Calculated properties

Q: What does r2SCAN give for Ru on Ga's site in wurtzite GaN [P63mc] (in its lowest form at each charge) (remark: not checked against measurements)?
A: The lowest principal elastic dipole moment at charge 0 (positive sign: defect expands the lattice) is 0.9 eV, the P2 (q = 0), elastic dipole tensor eigenvalue with P1 ≤ P2 ≤ P3 (positive for expansion) is 3.2 eV and the largest principal value of the elastic dipole tensor in charge state 0 (positive for lattice expansion) is 9.2 eV.

Task: estimate the DD-r2SCAN result for an interstitial H atom neighboring Si on the Al site (H_i–Si_Al) in aluminium arsenide (lowest-energy structure taken separately for each charge) (remark: the pair may not be bound; not checked against measurements).
Answer: minimum principal component of the elastic dipole tensor, charge state +2, Fermi level at the valence band maximum (positive for expansion) 2.1 eV, intermediate principal component of the defect elastic dipole in charge state +2, Fermi energy at the valence-band maximum, positive for a defect that expands the host 2.3 eV and maximum principal elastic dipole, charge +2, EF − E_VBM = 0 (positive for expansion) 5.8 eV

Task: estimate the DD-r2SCAN result for Cu on the Si site (Cu_Si) in zinc-blende Si0.5Ge0.5 (chemically ordered alloy, most stable configuration at every charge state) (remark: not checked against measurements).
Answer: minimum principal component of the elastic dipole tensor, charge state -2, Fermi level at the valence band maximum (positive for expansion) -4.7 eV, intermediate principal component of the defect elastic dipole in charge state -2, Fermi energy at the valence-band maximum, positive for a defect that expands the host 1.6 eV and maximum principal elastic dipole, charge -2, EF − E_VBM = 0 (positive for expansion) 1.6 eV

Task: estimate the r2SCAN result for an interstitial H atom neighboring antisite Si on the N sublattice (H_i–Si_N) in β-trisilicon tetranitride (lowest-energy structure taken separately for each charge) (remark: the pair may not be bound; not checked against measurements).
Answer: minimum principal component of the elastic dipole tensor, charge state -2, Fermi level at the valence band maximum (positive for expansion) 0.5 eV, intermediate principal component of the defect elastic dipole in charge state -2, Fermi energy at the valence-band maximum, positive for a defect that expands the host 29.3 eV and maximum principal elastic dipole, charge -2, EF − E_VBM = 0 (positive for expansion) 31.5 eV

Task: estimate the DD-r2SCAN result for the O self-interstitial (O_i) in low quartz (silicon(IV) oxide) (lowest-energy structure taken separately for each charge) (remark: not checked against measurements).
Answer: lowest principal elastic dipole moment at charge 0 (positive sign: defect expands the lattice) -1.0 eV, P2 (q = 0), elastic dipole tensor eigenvalue with P1 ≤ P2 ≤ P3 (positive for expansion) 0.0 eV and largest principal value of the elastic dipole tensor in charge state 0 (positive for lattice expansion) 12.4 eV

Task: estimate the DD-r2SCAN result for Rh on the Si site (Rh_Si) in 4H-carborundum [P63mc] (lowest-energy structure taken separately for each charge) (remark: not checked against measurements).
Answer: minimum principal component of the elastic dipole tensor, charge state -1, Fermi level at the valence band maximum (positive for expansion) 3.1 eV, intermediate principal component of the defect elastic dipole in charge state -1, Fermi energy at the valence-band maximum, positive for a defect that expands the host 10.3 eV and maximum principal elastic dipole, charge -1, EF − E_VBM = 0 (positive for expansion) 15.0 eV

Task: estimate the HSEsol result for Y on La's site in hexagonal La2O3 [P-3m1] (in its lowest form at each charge) (remark: not checked against measurements).
Answer: lowest principal elastic dipole moment at charge 0 (positive sign: defect expands the lattice) -6.7 eV, P2 (q = 0), elastic dipole tensor eigenvalue with P1 ≤ P2 ≤ P3 (positive for expansion) -6.7 eV and largest principal value of the elastic dipole tensor in charge state 0 (positive for lattice expansion) -4.5 eV

Q: What does DD-r2SCAN give for Cu on Sn's site in rutile SnO2 [P42/mnm] (in its lowest form at each charge) (remark: the supercell may bias an open shell's anisotropy; not checked against measurements)?
A: The minimum principal component of the elastic dipole tensor, charge state +1, Fermi level at the valence band maximum (positive for expansion) is -11.9 eV, the intermediate principal component of the defect elastic dipole in charge state +1, Fermi energy at the valence-band maximum, positive for a defect that expands the host is -6.4 eV and the maximum principal elastic dipole, charge +1, EF − E_VBM = 0 (positive for expansion) is 6.5 eV.